1. ZnO (zinc oxide) (P6_3mc, hexagonal), substitutional Na on the Zn site at a mixed-type threading dislocation with b = a + c, Burgers vector 1/3⟨11-23⟩, line along [0001], glide plane (1-100), lowest core structure found, one defect per 10.4 Å of line: HSE06 on r2SCAN geometries (remark: not checked against measurements) equilibrium charge state q at the dislocation core for EF = E_VBM + Eg/2 -1 e, ground-state charge of the defect in bulk material away from the dislocation, EF at the middle of the band gap -1 e, ε(+1/-1) − E_VBM,bulk at the core 1.11 eV
2. SiC (silicon carbide) (P6_3mc, hexagonal), S_C at a 90° C-core Shockley partial on the (0001) basal plane, 4H polytype, Burgers vector 1/3⟨1-100⟩, line along ⟨11-20⟩, glide plane (0001), core structure: glide set, with the single-period reconstruction, one defect per 12.3 Å of line: HSE06 on r2SCAN geometries (remark: not checked against measurements) equilibrium charge state q at the dislocation core for EF = E_VBM + Eg/2 1 e, ground-state charge of the defect in bulk material away from the dislocation, EF at the middle of the band gap 2 e, ε(+2/+1) − E_VBM,bulk at the core 0.95 eV, ε(+1/0) − E_VBM,bulk at the core 1.86 eV, +2/+1 charge-state transition energy in the bulk crystal, away from the dislocation, referenced to the bulk valence band edge 2.59 eV, +1/0 charge-state transition energy in the bulk crystal, away from the dislocation, referenced to the bulk valence band edge 2.80 eV